DFT results

Formula & Symmetry & Case & Method & Remark & Result \\
\hline
Sc$_{4}$Ru$_{3}$Pd & Cmmm, No. 65 & - & PET-OMat-S (machine-learned potential) & - & cell volume per atom 16.9 Å3/atom \\
Cd6SnSSe6 & R3m & - & DFT (r2SCAN) & - & bulk modulus 68 GPa \\
Fe$_{3}$CoAl$_{4}$ & P4/mmm, No. 123 & at p = 4 GPa & rMS-RPBEl & - & magnetic moment 0.22 μB per atom \\
C$_{18}$H$_{12}$As$_{4}$ & P$\bar{1}$, No. 2 & - & BEEF-vdW & doubtful: it includes the strain energy of another functional's geometry & formation energy per atom 0.18 eV atom⁻¹ \\
SeS & P1, No. 1 & at p = 1.5 GPa & rev-vdW-DF2 & doubtful: it relaxed to a cell whose proportions differ from the given one's by over 8% & CBM effective mass 0.20 m₀ \\
BaAg$_{2}$Ge$_{2}$ & I4/mmm, No. 139 & +2.4% strain applied along the [100] axis & DFT-PBEsol & - & density of states within about 0.2 eV of the Fermi energy 0.367 states/eV per atom; E$_{strain}$ 3.473 meV/atom; σ$_{uniaxial}$ (tensile > 0) 2.196 GPa \\
Ba$_{2}$CdSe$_{2}$F$_{2}$ & P$\bar{4}$m2, No. 115 & [100], [001] shear strain component = +3.6% & mBJ & - & E$_{onset}$ (α = 10 μm⁻¹) 3.961 eV; reflectance R at λ = 589 nm 13.13 %; refractive index at 589 nm 2.136; k at 589 nm 0.000; refractive index at 193 nm 1.830; k at 193 nm 1.507 \\
BaYAg$_{4}$ & F$\bar{4}$3m, No. 216 & - & PET-OMAD-S (machine-learned potential) & without LO-TO splitting & highest Γ-point phonon frequency 171 cm^-1 \\
C$_{8}$H$_{20}$AsLiO$_{4}$ & C2/c, No. 15 & - & rVV10 & doubtful: the result may have an error that comes from the set-up or the analysis & largest single-site spin moment (m$_{max}$) 0.992 μB \\
C$_{2}$H$_{6}$Cd & P2$_{1}$/c, No. 14 & - & rVV10 & without LO-TO splitting & highest Γ-point phonon frequency 3055 cm^-1 \\
Mn$_{2}$CoNi & Cmmm, No. 65 & - & DFT (r2SCAN) & - & density of states within about 0.2 eV of the Fermi energy 0.649 states/eV per atom; mean magnitude of the group velocity on the Fermi surface 3.663 10⁵ m/s; spin polarization P close to the Fermi level -48.32 %; largest single-site spin moment (m$_{max}$) 3.442 μB \\
Mg$_{4}$Au$_{3}$Al & R$\bar{3}$m, No. 166 & - & SevenNet-l3i5 (machine-learned potential) & - & formation energy per atom -0.47 eV atom⁻¹ \\
Nb$_{4}$InSnC$_{2}$ & P$\bar{6}$m2, No. 187 & - & PET-OMAD-S (machine-learned potential) & - & cell volume per atom 15.5 Å3/atom \\
CdHgZnTe$_{3}$ & P3m1, No. 156 & - & Stillinger-Weber (force field) & - & bulk modulus 47 GPa \\
GeHfO$_{3}$ & Pm$\bar{3}$m, No. 221 & at p = 12 GPa & DFT (LDA) & - & CBM effective mass 0.27 m₀ \\
YZnPb2 & P4/nmm & - & DFT (r2SCAN) & - & D$_{calc}$ 9.468 g/cc; avg. NN distance r$_{NN}$ 3.043 angstrom; a 4.476 angstrom; unit-cell parameter c 9.954 angstrom; mean distance d$_{avg}$ of the 8 nearest atoms from the Pb site 3.174 angstrom \\
SnPt2S2Se4 & P-3m1 & - & rev-vdW-DF2 & - & formation energy per atom -0.42 eV atom⁻¹ \\
ZnSnCl6 & R-3 & - & PET-MAD-S 1.6 (machine-learned potential) & - & Hill-averaged shear modulus G$_{H}$ 20.84 GPa; Young's modulus (Voigt–Reuss–Hill average) 52.19 GPa; C11 57.05 GPa; C12 16.04 GPa; C13 24.20 GPa; C33 79.42 GPa \\
B$_{5}$PAs$_{4}$ & R3m, No. 160 & - & DFT (r2SCAN) & - & CBM effective mass 0.30 m₀ \\
Ni$_{12}$In$_{2}$AlGa & I4/mmm, No. 139 & - & DFT (r2SCAN) & - & magnetic moment 0.21 μB per atom \\
PtCu6Ga & P-6m2 & - & PET-OMat-S (machine-learned potential) & - & Hill-averaged shear modulus G$_{H}$ 40.98 GPa; Young's modulus (Voigt–Reuss–Hill average) 112.3 GPa; C11 201.9 GPa; C12 128.4 GPa; C13 101.1 GPa; C33 233.9 GPa \\
AgPbSeF & P4/nmm, No. 129 & (001) biaxial strain, ε = +2% & DFT (r2SCAN) & - & cell volume per atom 20.5 Å3/atom \\
Ba3NbFe2S9 & P-3m1 & at 0.5 GPa & hybrid DFT (HSE06) & - & magnetic moment 0.68 μB per atom \\
Ag$_{3}$VS$_{3}$Te & R3m, No. 160 & - & SevenNet-l3i5 (machine-learned potential) & - & minimum optical phonon frequency ω$_{min}$ at the Γ point (imaginary modes negative) 25.43 cm^-1 \\